Simulation summary

SOGGA gives Sr(Ca)⁰ in SrCaNI [No. 160] (28 atoms per supercell) a computed largest gap near EF of 1.999 eV and a computed HOMO-LUMO energy gap ΔEHL of 1.999 eV.
PBEsol predicts that Ag substituting for Pb (site 2 of 3) in Pb6CdTe7 [I4/mmm] (1 in 12) (remark: doubtful: the moment doesn't fit the electron count, so bands are partly filled on this k-mesh) has a total spin moment per cell of 0.611 Bohr magnetons and a maximum atom-resolved spin moment of 0.145 Bohr magnetons.
PET-OMat-S (machine-learned potential) gives Co3Sn4 [R-3m] an isotropic shear modulus μ (Hill approximation) of 36.09 GPa, a Young's modulus E in the Hill approximation of 96.15 GPa, an elastic constant C11 of 124.5 GPa, an elastic constant C12 of 65.38 GPa, an elastic constant C13 of 88.22 GPa and an elastic constant C33 of 135.9 GPa.
r2SCAN+D3(BJ) gives a nanosheet of stage-2 lithiated graphite (LiC12) (2L) (remark: doubtful) a WF of 3.32 eV.
PBEsol predicts that W2Mo2NbCrC6 [Cm] (remark: doubtful: it relaxed to a cell whose proportions differ from the given one's by over 8%) has a speed of sound (longitudinal, polycrystalline) of 7.928 km/s, a transverse sound velocity vt of the polycrystalline aggregate of 4.663 km/s and a Debye temperature (elastic) of 712.0 K.
LDA gives indium selenide (In3Se4) [No. 166] a mean density of states in a window of roughly ±0.4 eV centred on EF of 0.180 states/eV per atom.
PBEsol gives a (100) slab of Mg-Pd-Al compound Mg2Pd5Al [No. 55] (film thickness 10.8 Å) a WF of 4.15 eV.
EV93 predicts that a (101) slab of Zr-Cu-Ga compound Zr4CuGa [No. 124] (film thickness 8.1 Å) has a mean density of states in a window of roughly ±0.2 eV centred on EF of 1.091 states/eV per atom.